Simulation summary

H/Ru(0001) (1 ML, fcc hollow), surface Ru atom (bonded to 3 H and 9 Ru, and to Si of the adsorbate; 0.2 Å above the adsorbate-free surface's top heavy atom) beside intact adsorbed SiF2, 0.99 nm⁻² coverage / PBEsol ΔSCF on r2SCAN+rVV10 geometries (remark: its lab check passed, but had no case like this; a bond of the surface opens) / binding energy of the Ru 3d5/2 photoemission line (zero at the Fermi level, calibrated using one measured line): 279.98 eV / XPS chemical shift of Ru 3d5/2 from the substrate component: -0.01 eV